{"compound": "MoWP2I2", "space_group": "Pmc2_1", "method": "rev-vdW-DF2", "density of states within about 0.4 eV of the Fermi level [states/eV per atom]": 0.607}
{"compound": "SiSn", "space_group": "Pmma", "system": "under uniaxial strain of -2% in the [010] direction", "method": "PBEsol", "calculated band gap [eV]": 0.0}
{"compound": "AlBi3O6", "space_group": "R3", "method": "PBEsol", "remark": "doubtful: the cell is unstable against strain in DFT", "shear modulus (Hill average) [GPa]": 29.35, "Young's modulus (Hill average) [GPa]": 80.66, "elastic constant C11 [GPa]": 180.3, "elastic constant C12 [GPa]": 134.4, "elastic constant C13 [GPa]": 75.60, "elastic constant C33 [GPa]": 106.4}
{"compound": "BiAsCr2O6", "space_group": "R3", "method": "r2SCAN", "largest spin moment on one atom [μB]": 2.897}
{"compound": "ZrHfBa2O6", "space_group": "P4/mmm", "system": "P = 1.5 GPa", "method": "PBEsol", "lowest optical phonon at the zone centre (negative if imaginary) [cm⁻¹]": 82.61, "mean electronic relative permittivity": 4.831, "long-wavelength refractive index (mean over directions)": 2.198, "birefringence (extraordinary less ordinary index)": -0.001}
{"compound": "Ni3CoSi8", "space_group": "Pmmm", "system": "ε_biax = -2% in the (001) plane", "method": "PBE", "density of states within about 0.4 eV of the Fermi level [states/eV per atom]": 0.198, "energy relative to the unstrained cell [meV/atom]": 9.415, "mean in-plane stress, positive in tension [GPa]": -5.822}
{"compound": "AlNi6Ta", "space_group": "P6_3/mmc", "method": "PBE", "lattice constant a [Å]": 5.114, "lattice constant c [Å]": 8.296, "expt.": "a = 5.122 Å (hexagonal D0_24, polycrystal, phase within multiphase Ni-Al-Ta alloy, composition near nominal, X-ray diffraction)"}
{"compound": "AgAuO8I2", "space_group": "R3m", "method": "PBE+D3(BJ)", "volume [Å³/atom]": 32}
{"compound": "GaCsOTe", "space_group": "Pmm2", "method": "PBEsol", "formation energy [eV/atom]": -1.0}
{"compound": "Cu4ICl3", "space_group": "P-43m", "system": "-2% biaxial strain in the (111) plane", "method": "GLLB-SC", "hole mass (harmonic mean over directions) [m_e]": 0.746}
{"compound": "Sr2SbF", "space_group": "P4/mmm", "method": "PBEsol", "density [g/cm³]": 4.596, "mean distance to the nearest neighbour [Å]": 2.760, "lattice constant a [Å]": 5.118, "lattice constant c [Å]": 4.358, "mean distance from the Sr site to its 2 nearest neighbours [Å]": 2.559}
{"compound": "NaNbS2", "space_group": "P63/mmc", "system": "+1.5% biaxial strain in the (11-20) plane", "method": "PBEsol", "energy relative to the unstrained cell [meV/atom]": 4.106, "mean in-plane stress, positive in tension [GPa]": 2.483}
{"compound": "magnesium telluride (MgTe)", "space_group": "P6_3/mmc", "system": "P = 8 GPa", "method": "LDA", "change in volume [%]": -13.36}
{"compound": "Bi2NiCoCa", "space_group": "I-4m2", "method": "AM05", "magnetic moment [μB/atom]": 0.2}
{"compound": "SnGe2Si2", "space_group": "Cm", "system": "ε_biax = -1% in the (100) plane", "method": "PBEsol", "energy relative to the unstrained cell [meV/atom]": 2.432, "mean in-plane stress, positive in tension [GPa]": -1.584}
{"compound": "Bi2Sb4Te9", "system": "sheet, -1% biaxial strain in its plane", "method": "PBE", "ionization potential [eV]": 5.1}